r²SCAN gives LaYNi<sub>10</sub> in Pmmm an average QTAIM atomic volume of La of 19.1 Å3, an average QTAIM atomic volume of Y of 14.1 Å3 and an average QTAIM atomic volume of Ni of 13.0 Å3. r²SCAN+rVV10 predicts that Bi<sub>3</sub>SiS<sub>6</sub> in Cmc2<sub>1</sub> has an average QTAIM atomic volume of Bi of 23.5 Å3, an average QTAIM atomic volume of Si of 6.2 Å3 and an average QTAIM atomic volume of S of 28.4 Å3. r²SCAN+rVV10 predicts that Ca<sub>2</sub>In<sub>3</sub>PaTe<sub>6</sub> in C2/m has an average QTAIM atomic volume of Ca of 15.0 Å3, an average QTAIM atomic volume of In of 29.5 Å3, an average QTAIM atomic volume of Pa of 22.5 Å3 and an average QTAIM atomic volume of Te of 44.1 Å3. r²SCAN predicts that YRh<sub>2</sub>Ga<sub>3</sub> in Cmcm has an average QTAIM atomic volume of Y of 16.1 Å3, an average QTAIM atomic volume of Rh of 19.8 Å3 and an average QTAIM atomic volume of Ga of 15.7 Å3. r²SCAN+rVV10 gives YPSe<sub>2</sub>S<sub>2</sub> in P-1 an average QTAIM atomic volume of Y of 15.0 Å3, an average QTAIM atomic volume of P of 12.5 Å3, an average QTAIM atomic volume of Se of 33.6 Å3 and an average QTAIM atomic volume of S of 28.9 Å3. r²SCAN+rVV10 gives Cs<sub>2</sub>B<sub>2</sub>S<sub>7</sub> in C2/c an average QTAIM atomic volume of Cs of 38.3 Å3, an average QTAIM atomic volume of B of 3.5 Å3 and an average QTAIM atomic volume of S of 28.9 Å3. r²SCAN gives YZr<sub>2</sub>Ga<sub>2</sub> in P4/mbm an average QTAIM atomic volume of Y of 17.5 Å3, an average QTAIM atomic volume of Zr of 19.8 Å3 and an average QTAIM atomic volume of Ga of 24.9 Å3. r²SCAN+U predicts that Sr<sub>3</sub>Fe<sub>2</sub>AmO<sub>8</sub> in P1 has an average QTAIM atomic volume of Sr of 16.4 Å3, an average QTAIM atomic volume of Fe of 7.6 Å3, an average QTAIM atomic volume of Am of 16.6 Å3 and an average QTAIM atomic volume of O of 13.9 Å3. r²SCAN predicts that Ca6Si2Sb in Immm has an average QTAIM atomic volume of Ca of 17.8 Å3, an average QTAIM atomic volume of Si of 38.9 Å3 and an average QTAIM atomic volume of Sb of 60.2 Å3. r²SCAN gives InCr<sub>2</sub>S<sub>4</sub> in Fd-3m an average QTAIM atomic volume of In of 20.2 Å3, an average QTAIM atomic volume of Cr of 10.3 Å3 and an average QTAIM atomic volume of S of 24.8 Å3. r²SCAN+rVV10 gives Ba3Bi4 in Cmcm an average QTAIM atomic volume of Ba of 30.9 Å3 and an average QTAIM atomic volume of Bi of 45.5 Å3. r²SCAN predicts that UCu2Ba2S5 in C2/m, monoclinic has an average QTAIM atomic volume of Ba of 26.0 Å3, an average QTAIM atomic volume of Cu of 13.5 Å3, an average QTAIM atomic volume of U of 19.4 Å3 and an average QTAIM atomic volume of S of 27.2 Å3. r²SCAN+rVV10 predicts that ordered Sr<sub>2.5</sub>Ca<sub>0.5</sub>As<sub>2</sub> in Immm has an average QTAIM atomic volume of Sr of 23.9 Å3, an average QTAIM atomic volume of Ca of 16.6 Å3 and an average QTAIM atomic volume of As of 53.2 Å3. r²SCAN gives Ge(TeO<sub>3</sub>)<sub>2</sub> in P2<sub>1</sub>/c an average QTAIM atomic volume of Ge of 5.9 Å3, an average QTAIM atomic volume of Te of 19.9 Å3 and an average QTAIM atomic volume of O of 15.3 Å3. r²SCAN+rVV10 predicts that BiInS2 in C2/m has an average QTAIM atomic volume of Bi of 35.5 Å3, an average QTAIM atomic volume of In of 15.2 Å3 and an average QTAIM atomic volume of S of 27.9 Å3. r²SCAN predicts that Au<sub>4</sub>GaSn<sub>2</sub>Sb in P2/m has an average QTAIM atomic volume of Au of 24.7 Å3, an average QTAIM atomic volume of Ga of 15.2 Å3, an average QTAIM atomic volume of Sn of 20.4 Å3 and an average QTAIM atomic volume of Sb of 21.9 Å3. r²SCAN gives Ba<sub>2</sub>Pt<sub>3</sub>AuSi<sub>4</sub> in P-4m2 an average QTAIM atomic volume of Ba of 22.7 Å3, an average QTAIM atomic volume of Pt of 24.4 Å3, an average QTAIM atomic volume of Au of 22.4 Å3 and an average QTAIM atomic volume of Si of 14.7 Å3. r²SCAN+U gives K<sub>2</sub>SrNiF<sub>6</sub> in Pmmn an average QTAIM atomic volume of K of 20.5 Å3, an average QTAIM atomic volume of Sr of 16.8 Å3, an average QTAIM atomic volume of Ni of 8.7 Å3 and an average QTAIM atomic volume of F of 16.2 Å3. r²SCAN+rVV10 predicts that C15H9F5N2O3 in P-1 has an average QTAIM atomic volume of C of 8.8 Å3, an average QTAIM atomic volume of H of 5.9 Å3, an average QTAIM atomic volume of O of 16.1 Å3, an average QTAIM atomic volume of N of 10.2 Å3 and an average QTAIM atomic volume of F of 15.3 Å3. r²SCAN gives Mg<sub>2</sub>AlGe in P2<sub>1</sub>/m an average QTAIM atomic volume of Mg of 7.0 Å3, an average QTAIM atomic volume of Al of 24.3 Å3 and an average QTAIM atomic volume of Ge of 38.8 Å3. r²SCAN predicts that Ba<sub>2</sub>ReO<sub>3</sub>N in Cmcm has an average QTAIM atomic volume of Ba of 22.6 Å3, an average QTAIM atomic volume of Re of 10.7 Å3, an average QTAIM atomic volume of O of 13.5 Å3 and an average QTAIM atomic volume of N of 11.2 Å3. r²SCAN+rVV10 predicts that C<sub>9</sub>H<sub>11</sub>BrN<sub>2</sub>O<sub>4</sub> in P2<sub>1</sub> has an average QTAIM atomic volume of C of 9.0 Å3, an average QTAIM atomic volume of H of 4.9 Å3, an average QTAIM atomic volume of O of 17.5 Å3, an average QTAIM atomic volume of N of 9.8 Å3 and an average QTAIM atomic volume of Br of 40.7 Å3. r²SCAN gives Ca<sub>4</sub>Ag<sub>2</sub>O in I4/mmm an average QTAIM atomic volume of Ca of 15.5 Å3, an average QTAIM atomic volume of Ag of 46.3 Å3 and an average QTAIM atomic volume of O of 16.7 Å3. r²SCAN predicts that ZrFe in Cmcm has an average QTAIM atomic volume of Zr of 16.0 Å3 and an average QTAIM atomic volume of Fe of 19.1 Å3.